First-principles data

| Compound | Space group | Case | Method | Remark | Result |
|---|---|---|---|---|---|
| MoWPd4 | Pmmn | - | mBEEF | - | density of states within about 0.4 eV of the Fermi level 0.586 states/eV per atom |
| chalcopyrite CuBSe2 | I-42d, tetragonal | lithium-for-boron substitution (Li_B), 1-in-10 replacement | HSE06 | - | calculated widest gap near the Fermi level 2.452 eV; calculated gap between filled and empty levels 0.000 eV |
| Cu2 Sm1 Sn2 | P4/nmm, tetragonal | - | PBEsol | - | volume 20.6 Å³ per atom |
| Al2 In3 P5 | C2, monoclinic | - | PBEsol | without LO-TO splitting | highest zone-center phonon 428 cm⁻¹ |